Calculated properties

clean rhodium (111) surface, reaction SiMe3* → SiMe2* + Me* (further dissociation; following SiMe3(NMe2) → SiMe3* + NMe2*; the grafted Si is bonded to one Rh of the surface), 0.99 nm² cell by r²SCAN+rVV10 (remark: not checked against measurements; r2SCAN+rVV10's magnetism here may be an artefact) => E<sub>act</sub> 0.08 eV, reverse barrier 0.24 eV
clean, distorted cubic TaN(100) surface, Cl atom (bonded to W) of intact adsorbed WCl5, coverage 0.65 per nm² by r²SCAN ΔSCF on r²SCAN+rVV10 geometries (remark: not checked against measurements; the thin slab distorts; the surface is metastable, as it has a lower form; the slab is probably too thin, so it may be 0.4 eV off) => Cl 2p3/2 BE shift (after adding the work function of the surface without adsorbates, reference: Cl attached to H in HCl vapor) -6.47 eV, Cl 2p3/2 BE shift, initial-state part (adsorbate-free surface WF added, reference: Cl bonded to H in gas-phase HCl) -3.01 eV, electronic relaxation part of the work-function-corrected chlorine 2p3/2 XPS shift vs. Cl attached to H in HCl vapour (Φ of the adsorbate-free surface added) -3.46 eV
bixbyite indium sesquioxide [Ia-3, No. 206], complex formed by a N atom occupying an O lattice site and a Ti atom occupying an In lattice site (NO–TiIn), charge +3, spin 1/2, on the In site with 6 O at a mean 2.19 Å, about C1 symmetry, nucleus: N with 1 O at 1.34 Å, 1 Ti at 1.97 Å and 1 In at 2.52 Å, part of the defect and with the most spin by HSE06 => a<sub>iso</sub>(¹⁴N) 22.1 MHz, dipolar hyperfine coupling T of ¹⁴N (A∥ = A<sub>iso</sub> + 2T) 32.4 MHz, C<sub>Q</sub>(¹⁴N) -5.43 MHz, electric field gradient asymmetry parameter 0.56, N↑ − N↓ in the atom's Voronoi cell 0.650 electrons, site-projected net spin of s character (PAW sphere) 0.016 electrons
adsorbate-free InSb(110), reaction Sb(CH3)3(g) → Sb(CH3)2* + CH3* (dissociative adsorption; Sb(CH3)2 goes to the Sb atom and CH3 to the In atom) at two bonded surface atoms (bare In and bare Sb), 1.80 nm² cell by r²SCAN+rVV10 => d(Sb–Sb) at the TS (bond formed) 3.55 Å, R(C-In) in the transition-state geometry, new bond 2.31 Å, transition-state interatomic distance of the Sb–C bond broken in the reaction 3.05 Å, lower limit of the transition-state imaginary frequency 79 1/cm
excess fluorine atom in a-Ru<sub>37</sub>Ta<sub>37</sub>N<sub>26</sub>, mean over cells, without zero-point energy by RPBE on rescaled r²SCAN geometries (remark: not checked against measurements; a most stable site has a host atom moved to another place, and a lower one may have been missed; a learned potential made the glass) => solution energy per atom at the most stable site relative to F<sub>2</sub> gas -2.72 eV
amorphous indium gallium zinc oxide with an atomic ratio of In:Ga:Zn = 10:1:1, O atom (bonded to 4 In; 3.03 Å from the defect) at interstitial H (charge +1; as a hydroxyl; nearest metals In at 2.6 Å, In at 2.6 Å, Zn at 2.7 Å, In at 2.8 Å and In at 3.3 Å) by HSE06 on r²SCAN geometries (remark: such values missed their lab check; a learned potential made the glass) => nuclear quadrupole coupling constant C_Q of ¹⁷O 2.07 MHz
gaseous Ni(CO)3(SMe2), name: tricarbonyl(dimethyl sulfide)nickel by G0W0@ωB97X-D3(BJ)//ωB97X-D3(BJ) (remark: not checked against measurements) => IE of occupied level 19, numbered from the top with degenerate levels merged 23.4 eV, IE of occupied level 20, numbered from the top with degenerate levels merged 25.7 eV, IE of occupied level 21, numbered from the top with degenerate levels merged 34.5 eV
monoclinic HfO2 [P21/c], W on Hf's site next to a vacancy of Hf, charge -1, spin 1/2, about C1 symmetry, nucleus: O with 4 Hf at 2.12 to 2.25 Å, 2.74 Å from the atom with the most spin by DD-PBE0 on HSE06 geometries (remark: this charge is never the stable one) => isotropic hyperfine parameter a for ¹⁷O -3.84 MHz, electron–nuclear dipolar coupling constant T for ¹⁷O (A∥ = A<sub>iso</sub> + 2T) -3.33 MHz, ¹⁷O NQCC -0.59 MHz, N↑ − N↓ in the atom's Voronoi cell 0.017 electrons
amorphous In-Ga-Zn oxide (In:Ga:Zn = 1:1:4), O atom (bonded to 1 In, 2 Ga and 1 Zn; 2.53 Å from the defect) at interstitial H (charge -1; as H on metal; nearest metals Zn at 1.8 Å, Ga at 1.8 Å, Zn at 2.2 Å, Zn at 2.5 Å and Zn at 2.7 Å) by r2SCAN (remark: not checked against measurements; a learned potential made the glass; usually not the lowest form at this charge; without the cell's charged background, about 0.2 eV higher per unit of positive charge; with the core hole its sign may differ) => initial-state contribution to the O 1s binding energy shift from the average over O atoms in the defect-free film 0.53 eV, O 1s binding energy shift without final-state effects, relative to the same atom in the absence of the defect -0.07 eV
gaseous YI2(OH), name: hydroxodiiodoyttrium by binary-encounter-Bethe (BEB) theory on G0W0 levels//ωB97X-D3(BJ) (remark: not checked against measurements) => k<sub>iz</sub> (Maxwellian, T<sub>e</sub> = 2 eV) 1.1e-15 m³/s, k<sub>iz</sub> (Maxwellian, T<sub>e</sub> = 3 eV) 7.4e-15 m³/s, k<sub>iz</sub> (Maxwellian, T<sub>e</sub> = 5 eV) 3.9e-14 m³/s, k<sub>iz</sub> (Maxwellian, T<sub>e</sub> = 10 eV) 1.6e-13 m³/s
OsAl [Pm-3m, No. 221], unsupported nanowire of diameter 0.96 nm with its axis along [111], made, 28 atoms per repeat, as Al14Os14 by PBEsol on rescaled r²SCAN geometries (remark: this method missed its lab check on elements' work functions) => work function 4.93 eV
Si(100)-(2×1), with one H on each dimer atom, etch step (*Si)2(*SiH)Si• + CHF3(g) → (*Si)2(*SiH)SiF + CHF2(g) (the dangling bond taking F from CHF3), 1.18 nm² cell by HSE06-D3(BJ)//r²SCAN+rVV10 (remark: not checked against measurements) => adsorption energy E<sub>ads</sub> before reaction (negative = exothermic) -0.17 eV, relative energy of the separated products (separated reactants = 0) -0.22 eV, reaction energy from separated reactants to adsorbed products -0.37 eV, desorption energy E<sub>des</sub> of the volatile product 0.15 eV
HfF4(-111), top Hf atom (originally bonded to 6 F) carrying 3 NMe2 (the surface has 3 F fewer), 1.78 nm² cell by r²SCAN+rVV10 (remark: a state may be metastable) => q<sub>Bader</sub>(Hf) 2.59 e, sum of the Bader charges of the ligands -1.53 e, outward displacement Δz of the hafnium atom 0.10 Å, shortest Hf–surface bond length 2.18 Å, remaining back-bond count of the Hf atom to the surface 3
wurtzite GaN [P63mc], Mg on Ga's site next to interstitial F, charge 0, atom: Mg with 1 F at 1.86 Å, 4 N at 1.98 to 2.38 Å and 2 Ga at 2.71 Å, part of the defect by r2SCAN => ground-state Bader charge of Mg 1.62 e
pristine (0001) surface of hexagonal La<sub>2</sub>O<sub>3</sub>, ordered monolayer of the sulfonic acid C18H38O3S (R-SO3H → RSO3* + H*, R = octadecyl, H* on a surface anion), 3.74 molecules per nm², 2 per cell by rev-vdW-DF2 (remark: not checked against measurements; includes a rearrangement of the surface) => energy change per molecule on reaction of the gas with the uncoated surface (negative if energy is released) -4.01 eV, monolayer formation energy per unit area from the uncoated surface and the gas (negative if favourable) -15.0 eV/nm²
Si-rich a-SiN:H (13% H) containing one added Ni atom, charge 0, mean over cells' lowest sites by DD-PBE0 on r²SCAN geometries (remark: not checked against measurements; the glass is a bond-switching model; the glass settled further in some cells) => solution energy with a gas-phase Ni atom as reference -2.74 eV